Computed values

r²SCAN with HSE06 band edges run on Co1 S3 Sb1 (No. 62), Coᵢ center (remark: further charges may be stable) finished: number of unpaired electrons in the +1 charge state = 2
r2SCAN meta-GGA run on AlSiO3(OH) (P21/c), (10-1) surface, ending in O over H, from the bulk band edges finished: ionization potential = 8.01 eV
r2SCAN meta-GGA run on (111̄) Ag4 P2 S7 surface (No. 15), terminated by Ag over S finished: surface energy = 0.24 J/m2
r2SCAN meta-GGA run on B2 ScRh (Pm-3m), (100) surface, ending in Sc over Rh and, on the other side, ending in Rh over Sc finished: averaged surface energy E_surf = 2.36 J/m2, half the trace of the mean surface stress tensor (tensile positive) = -0.1 N/m
r2SCAN meta-GGA run on (101) Ti1 W7 surface (No. 123), terminated by half a layer of TiW over 2 W finished: change in distance of the outermost W atoms from the slab midplane on relaxation = -0.32 Å, change in distance of the outermost Ti atoms from the slab midplane on relaxation = -0.18 Å
r2SCAN meta-GGA run on (100) Ca1 In5 Ni1 surface (No. 123), terminated by 3 In over CaNiIn₂ finished: electron work function = 4.28 eV
r2SCAN meta-GGA run on (111̄) Mo6 O24 Rb8 Zr1 surface (No. 12), terminated by half a layer of O over O finished: theoretical band gap at the surface = 4.39 eV
HSE06 hybrid DFT run on As1 Cu1 Ga2 Se2 (No. 119), Mg_Ga center finished: (0/−) charge transition level above the VBM = 0.05 eV, (0/−) charge transition level below the CBM = 0.83 eV
r²SCAN+rVV10 run on (101̄) Ba4 Br2 Si3 surface (No. 14), terminated by Ba over Ba and Br finished: surface energy = 0.62 J/m2
HSE06 hybrid DFT run on C (Fd-3m), B on C's site next to O on C's site finished: total magnetic moment in charge state +1 = 0 Bohr magnetons, total magnetic moment in charge state 0 = 1 Bohr magnetons, total magnetic moment in charge state -2 = 1 Bohr magnetons
DD-RSH-CAM run on Ga1 I3 O9 (No. 173), F_O center, 6c (0.05, 0.22, 0.89) finished: (+/−) charge transition level above the VBM = 3.57 eV, (+/−) charge transition level below the CBM = 2.72 eV
r²SCAN+rVV10 run on (101) Sb1 Se3 Sn1 surface (No. 11), terminated by SnSe over Se finished: surface energy = 0.36 J/m2
r²SCAN with HSE06 band edges run on Ba(BF4)2 (C2/m), interstitial F finished: (+/0) charge transition level above the VBM = 1.61 eV, (+/0) charge transition level below the CBM = 9.01 eV, (0/−) charge transition level above the VBM = 3.19 eV, (0/−) charge transition level below the CBM = 7.43 eV
r2SCAN meta-GGA run on (101) Ca2 In1 surface (No. 62), terminated by Ca over In and Ca finished: electron work function = 2.96 eV
r²SCAN with HSE06 band edges run on Ca4 Ge1 N4 (No. 14), Li_Ca center, 4e position (0.42, 0.24, 0.46), grown under conditions most conducive to this defect finished: formation energy at the VBM for charge state +3 = 0.01 eV, formation energy at the VBM for charge state +2 = 0.81 eV, formation energy at the VBM for charge state +1 = 1.92 eV, formation energy at the VBM for charge state 0 = 1.95 eV, formation energy at the VBM for charge state -1 = 2.63 eV
r²SCAN with HSE06 band edges run on MgGeP2 (I-42d), P vacancy (remark: further charges may be stable) finished: (3+/+) charge transition level above the VBM = 0.04 eV, (3+/+) charge transition level below the CBM = 2.06 eV, (+/0) charge transition level above the VBM = 0.73 eV, (+/0) charge transition level below the CBM = 1.38 eV, (0/−) charge transition level above the VBM = 1.09 eV, (0/−) charge transition level below the CBM = 1.02 eV
r²SCAN+U run on (100) K₂Mn(SO₄)₂·2H₂O surface (No. 2), terminated by O over O, O and H, from the bulk band edges finished: conduction band minimum below the vacuum level = 1.11 eV
r²SCAN+U run on CaₓSr₁₋ₓV₄O₉ (x = 0.125) (No. 85), substitutionally disordered alloy finished: mean absolute spin magnetic moment within V atomic spheres = 0.70 Bohr magnetons
r²SCAN+rVV10 run on (101) Bi4 F2 O1 Sr8 surface (No. 139), terminated by SrO over Sr, from the bulk band edges finished: conduction band minimum below the vacuum level = 1.31 eV
r2SCAN meta-GGA run on baddeleyite-type HfO₂, S_O-V_O associate (remark: S_O–v_O(+8) is lower with its parts further apart; S_O–v_O(+8) has rearranged away from the named sites; S_O–v_O(+8) may not be converged; the host may rearrange around S_O–v_O(+8); the host may rearrange around S_O(+6); S_O(+6) may not be converged; a level of S_O–v_O may be missing) finished: binding energy (S_O⁶⁺ + V_O²⁺ → (S_O–V_O)⁸⁺, positive if bound) = -1.73 eV
r²SCAN with HSE06 band edges run on Sc₃InS₆ (R3), Sm-for-In substitution, under the most favorable growth conditions for the defect finished: midgap formation energy = 0.32 eV
r2SCAN meta-GGA run on (110) Cu1 O8 Rh1 S2 surface (No. 12), terminated by O over S and 3 O finished: change in distance of the outermost O atoms from the slab midplane on relaxation = -0.05 Å
r²SCAN with HSE06 band edges run on Lu3 O6 Sc1 (No. 148), Cl_O center, site (0.03, 0.21, 0.4), multiplicity 18, Wyckoff letter f finished: (+/0) charge transition level above the VBM = 4.97 eV, (+/0) charge transition level below the CBM = 0.98 eV
HSE06 hybrid DFT run on α-GeSe (No. 62), O_Se center finished: (0/2−) charge transition level above the VBM = 1.31 eV, (0/2−) charge transition level below the CBM = 0.06 eV